First-principles data

scandium-doped wurtzite AlN (16.7% of cation sites), stress-free, one quasi-random Al40Sc8N48 cell, uniform polarization reversal through the layered hexagonal structure
functional: HSE06 on r²SCAN+rVV10 geometries
remark: not checked against measurements
switching barrier: 146.9 meV per formula unit

polar orthorhombic (Pca21) ZrO2 with Lu on 12.5% of the cation sites and Ta on 12.5% of the cation sites, stress-free, one quasi-random Zr24Lu4Ta4O64 cell, uniform polarization reversal with oxygen crossing the cation planes, through Pbcm
functional: r²SCAN+rVV10
remark: not checked against measurements
switching barrier: 130.5 meV per formula unit
energy of the reversed state relative to the start, with the dopants left in place: -0.4 meV per formula unit
spontaneous polarization (half the charge switched along c): 66.7 μC/cm²

boron-doped wurtzite GaN (8.33% of cation sites), (0001) film at -1% biaxial strain, one quasi-random Ga44B4N48 cell, lowest unconstrained path found for polarization reversal in 48 formula units
functional: r²SCAN+rVV10
remark: not checked against measurements
switching barrier: 121.4 meV per formula unit

polar o-Hf0.5Zr0.5O2 with 3.12% of the cations replaced by Mg and 1.56% of the O sites left vacant as compensation, (111) film at -1% biaxial strain, one quasi-random Zr16Hf15MgO63 cell, uniform polarization reversal through the tetragonal structure
functional: r2SCAN meta-GGA
remark: not checked against measurements
switching barrier: 51.4 meV per formula unit
energy of the reversed state relative to the start, with the dopants left in place: 12.4 meV per formula unit
spontaneous polarization (half the charge switched along c): 49.6 μC/cm²

polar orthorhombic (Pca21) HfO2 with Gd on 12.5% of the cation sites, Ti on 6.25% of the cation sites and compensating vacancies on 3.12% of the O sites, stress-free, one quasi-random Hf26Gd4Ti2O62 cell, uniform polarization reversal with the polar and spacer layers swapping roles
functional: HSE06 on r²SCAN+rVV10 geometries
remark: not checked against measurements; the polar phase is strongly distorted
switching barrier: 56.1 meV per formula unit

w-Zn0.67Mg0.33O containing uncompensated V_O at 2.08% of the O sites, stress-free, one quasi-random Zn32Mg16O47 cell, lowest unconstrained path found for polarization reversal in 48 formula units
functional: r2SCAN meta-GGA
remark: not checked against measurements; its saddle is one of uniform reversal
switching barrier: 60.3 meV per formula unit

polar orthorhombic (Pca21) HfO2 with In on 6.25% of the cation sites and Ta on 6.25% of the cation sites, stress-free, one quasi-random Hf28In2Ta2O64 cell, uniform polarization reversal through the tetragonal structure
functional: r2SCAN meta-GGA
remark: not checked against measurements
switching barrier: 79.5 meV per formula unit
energy of the reversed state relative to the start, with the dopants left in place: -1.6 meV per formula unit
spontaneous polarization (half the charge switched along c): 51.7 μC/cm²

polar o-ZrO2 with 18.8% of the cations replaced by Fe and 4.69% of the O sites left vacant as compensation, stress-free, one quasi-random Zr26Fe6O61 cell, uniform polarization reversal with oxygen crossing the cation planes, through Pbcm
functional: r²SCAN+rVV10
remark: not checked against measurements
switching barrier: 114.9 meV per formula unit
energy of the reversed state relative to the start, with the dopants left in place: 25.3 meV per formula unit
spontaneous polarization (half the charge switched along c): 73.2 μC/cm²

polar orthorhombic (Pca21) HfO2 with uncompensated vacancies on 6.25% of the O sites, stress-free, Hf32O60 cell, lowest unconstrained path found for polarization reversal in 32 formula units
functional: r²SCAN+rVV10
remark: not checked against measurements; may be too low; a path that begins at a vacancy wasn't tried
switching barrier: 50.2 meV per formula unit

Hf0.5Zr0.5O2 in space group Pca2₁ (No. 29), (111) film at -1% biaxial strain, one quasi-random Hf16Zr16O64 cell, lowest unconstrained path found for polarization reversal in 32 formula units
functional: HSE06 on r²SCAN+rVV10 geometries
remark: not checked against measurements
switching barrier: 41.4 meV per formula unit

Pca2₁ ZrO2 with 6.25% Si on the cation sites, (111) film at -1% biaxial strain, one quasi-random Zr30Si2O64 cell, uniform polarization reversal with oxygen crossing the cation planes, through Pbcm
functional: r²SCAN+rVV10
remark: not checked against measurements
switching barrier: 147.6 meV per formula unit
energy of the reversed state relative to the start, with the dopants left in place: -4.5 meV per formula unit
spontaneous polarization (half the charge switched along c): 79.2 μC/cm²
spontaneous polarization (normal to the film): 46.9 μC/cm²

polar orthorhombic (Pca21) Hf0.5Zr0.5O2 with Gd on 6.25% of the cation sites and compensating vacancies on 1.56% of the O sites, (001) film at 0% biaxial strain, one quasi-random Hf15Zr15Gd2O63 cell, lowest unconstrained path found for polarization reversal in 32 formula units
functional: r2SCAN meta-GGA
remark: not checked against measurements; the path passes a structure below both polar states
switching barrier: 33.2 meV per formula unit

polar orthorhombic (Pca21) ZrO2 with Sc on 6.25% of the cation sites and compensating vacancies on 1.56% of the O sites, (111) film at -2% biaxial strain, one quasi-random Zr30Sc2O63 cell, uniform polarization reversal with oxygen crossing the cation planes, through Pbcm
functional: HSE06 on r²SCAN+rVV10 geometries
remark: not checked against measurements
switching barrier: 151.3 meV per formula unit

polar orthorhombic (Pca21) ZrO2 with Y on 6.25% of the cation sites and Nb on 6.25% of the cation sites, stress-free, one quasi-random Zr28Y2Nb2O64 cell, lowest unconstrained path found for polarization reversal in 32 formula units
functional: r²SCAN+rVV10
remark: not checked against measurements; its saddle is one of uniform reversal
switching barrier: 27.8 meV per formula unit

wurtzite GaN with Zn on 16.7% of the cation sites and Zr on 16.7% of the cation sites, stress-free, one quasi-random Ga32Zn8Zr8N48 cell, uniform polarization reversal through the layered hexagonal structure
functional: r²SCAN+rVV10
remark: not checked against measurements
switching barrier: 279.0 meV per formula unit
energy of the reversed state relative to the start, with the dopants left in place: -4.1 meV per formula unit
spontaneous polarization (half the charge switched along c): 121.3 μC/cm²

w-GaN, (0001) film at +3% biaxial strain, lowest unconstrained path found for polarization reversal in 48 formula units
functional: HSE06 on r²SCAN+rVV10 geometries
remark: not checked against measurements
switching barrier: 101.6 meV per formula unit

indium-doped wurtzite GaN (33.3% of cation sites), (0001) film at -3% biaxial strain, one quasi-random Ga32In16N48 cell, uniform polarization reversal through the layered hexagonal structure
functional: r2SCAN meta-GGA
remark: not checked against measurements
switching barrier: 601.7 meV per formula unit
energy of the reversed state relative to the start, with the dopants left in place: 0.2 meV per formula unit
spontaneous polarization (half the charge switched along c): 136.2 μC/cm²

wz-GaN with Hf and compensating vacancies on 12.5% and 4.17% of the cation lattice sites, respectively, stress-free, one quasi-random Ga40Hf6N48 cell, uniform polarization reversal through the layered hexagonal structure
functional: DFT-LDA
remark: not checked against measurements
switching barrier: 301.4 meV per formula unit
energy of the reversed state relative to the start, with the dopants left in place: 0.5 meV per formula unit
spontaneous polarization (half the charge switched along c): 123.4 μC/cm²

polar orthorhombic (Pca21) HfO2 with B on 6.25% of the cation sites and compensating vacancies on 1.56% of the O sites, stress-free, one quasi-random Hf30B2O63 cell, uniform polarization reversal through the tetragonal structure
functional: DFT (PBEsol)
remark: not checked against measurements; the tetragonal structure is distorted
switching barrier: 78.0 meV per formula unit
energy of the reversed state relative to the start, with the dopants left in place: 15.4 meV per formula unit
spontaneous polarization (half the charge switched along c): 48.5 μC/cm²

polar orthorhombic (Pca21) ZrO2 with Sc on 6.25% of the cation sites and F on 3.12% of the anion sites, stress-free, one quasi-random Zr30Sc2O62F2 cell, uniform polarization reversal through the tetragonal structure
functional: DFT (PBEsol)
remark: not checked against measurements
switching barrier: 45.2 meV per formula unit
energy of the reversed state relative to the start, with the dopants left in place: 6.5 meV per formula unit
spontaneous polarization (half the charge switched along c): 51.6 μC/cm²

scandium-doped wurtzite GaN (33.3% of cation sites), (0001) film at 0% biaxial strain, one quasi-random Ga32Sc16N48 cell, lowest unconstrained path found for polarization reversal in 48 formula units
functional: r2SCAN meta-GGA
remark: not checked against measurements
switching barrier: 83.4 meV per formula unit

polar o-Hf0.5Zr0.5O2 with 6.25% of the cations replaced by Ga and 1.56% of the O sites left vacant as compensation, (111) film at 0% biaxial strain, one quasi-random Hf15Zr15Ga2O63 cell, uniform polarization reversal with the polar and spacer layers swapping roles
functional: r²SCAN+rVV10
remark: not checked against measurements
switching barrier: 43.3 meV per formula unit
energy of the reversed state relative to the start, with the dopants left in place: 21.3 meV per formula unit
spontaneous polarization (half the charge switched along c): 44.9 μC/cm²
spontaneous polarization (normal to the film): 26.2 μC/cm²

polar o-HfO2 with 6.25% of the cations replaced by Sr and 3.12% of the O sites left vacant as compensation, stress-free, one quasi-random Hf30Sr2O62 cell, uniform polarization reversal with the polar and spacer layers swapping roles
functional: r²SCAN+rVV10
remark: not checked against measurements; the band's highest image may be no saddle
switching barrier: 69.9 meV per formula unit

wurtzite AlN co-doped with Zn (25% of cation sites) and Hf (25% of cation sites), stress-free, one quasi-random Al24Zn12Hf12N48 cell, uniform polarization reversal through the layered hexagonal structure
functional: DFT-LDA
remark: not checked against measurements
switching barrier: 89.0 meV per formula unit
energy of the reversed state relative to the start, with the dopants left in place: -6.8 meV per formula unit
spontaneous polarization (half the charge switched along c): 110.2 μC/cm²